Q: What does DD-r2SCANH with spin-orbit coupling give for ordered Ga₀.₂Al₀.₈Sb [Imm2]?
A: The Eg^dir − Eg (DD-r2SCANH) is 0.30 eV.

Q: What does DD-r2SCANH with spin-orbit coupling give for Li2HgSnSe4 [Pc]?
A: The Eg^dir − Eg (DD-r2SCANH) is 0.00 eV.

Task: estimate the DD-r2SCANH result for Mg₂VO₄Cl [Pbcm].
Answer: Eg^dir − Eg (DD-r2SCANH) 0.00 eV

Q: What does DD-r2SCANH with spin-orbit coupling give for Sr3CaO4 [Pm-3m]?
A: The Eg^dir − Eg (DD-r2SCANH) is 0.00 eV.